Crystal  Theory  Remark  Reaction energy (each species adsorbed separately) [eV]
breakdown of Ru(PF2)(PF3)2 already adsorbed on ruthenium (0001) into Ru(PF2)(PF3)* and PF3*  RPBE//rev-vdW-DF2  this method puts whole depositions too far uphill  -0.06
dissociation of adsorbed CH3Cl into adsorbed CH3 and Cl on Mo(321)  r2SCAN+rVV10//rev-vdW-DF2  not checked against measurements  -3.02